First-principles data

When UPt4B (P6/mmm) (+0.5% biaxial strain in the (11-20) plane) is calculated with DFT-PBEsol, the calculated E_gap is 0.00 eV.

When Ga2AlN2P (P3m1) is calculated with PBEsol+D3(BJ) (remark: doubtful: it includes the strain energy of another functional's geometry), the ΔH_f is -0.48 eV per atom.

When YNiSb (F-43m) (+1.6% biaxial strain in the (001) plane) is calculated with DFT-r2SCAN (remark: doubtful: the gap is so narrow that the bands may be inverted), the electron band mass is 0.79 m_0.

When Mg3Cu2Cd2P4 (P-3m1, trigonal) is calculated with DFT-PBEsol, the V/N is 17.3 A^3/atom.

We ran DFT-HSE06 on ordered Cd0.8Zn0.2Se (I-4, tetragonal) (-1.2% equibiaxial strain in (001)) and found that its calculated E_gap is 1.61 eV.

When HfNi2Si2 (I4/mmm, tetragonal) is calculated with DFT (LDA), the N(E) within ~0.2 eV of E_F is 0.520 states/eV per atom.

We ran DFT-r2SCAN on Zr3Nb5Si8 (Pm, monoclinic) and found that its average Nb-site bond length (7 nearest neighbors) is 2.679 Å.

We ran DFT (LDA) on SrGe2I6 (C2/m, monoclinic) (+2% biaxial strain in (001), no Poisson relaxation) (remark: doubtful) and found that its hole effective mass (harmonic mean over directions) is 0.779 m_0.

We ran DFT-PBEsol on NiAu2 (C2/m, monoclinic) and found that its lowest zone-center optical phonon frequency (negative if imaginary) is 68.89 cm^-1.

When AuAg2Bi4 (C2/m, monoclinic) is calculated with HSE12s, the calculated E_gap is 0.00 eV.

When K2TaI6 (Fm-3m, cubic) is calculated with MACE-MPA-0 (machine-learned potential), the ΔH_f is -1.05 eV per atom.

We ran DFT-r2SCAN on CaMgTeSO8 (P3m1) and found that its V/N is 13.9 A^3/atom.